Simulation summary

| Formula | Symmetry | System | Theory | Remark | Result |
|---|---|---|---|---|---|
| cubic C | Fd-3m | substitutional Ni atom (NiC), charge +2, no free-carrier scattering | r²SCAN + T-matrix and Boltzmann transport | this method missed its lab check on dopants that give free carriers | lattice thermal conductivity at 300 K (1e17 defects/cm³) 2320 W/(m K); lattice thermal conductivity at 300 K (1e18 defects/cm³) 2180 W/(m K); lattice thermal conductivity at 300 K (1e19 defects/cm³) 1580 W/(m K); lattice thermal conductivity at 300 K (1e20 defects/cm³) 609 W/(m K) |
| α-BeO | - | B interstitial defect (Bᵢ), charge +3, no free-carrier scattering, averaged over directions | r²SCAN + T-matrix and Boltzmann transport | this method missed its lab check on dopants that give free carriers; the defect's scattering is probably a little low | lattice thermal conductivity at 300 K (1e17 defects/cm³) 353 W/(m K); lattice thermal conductivity at 300 K (1e18 defects/cm³) 346 W/(m K); lattice thermal conductivity at 300 K (1e19 defects/cm³) 291 W/(m K); lattice thermal conductivity at 300 K (1e20 defects/cm³) 143 W/(m K); lattice thermal conductivity at 300 K (1e21 defects/cm³) 50.8 W/(m K) |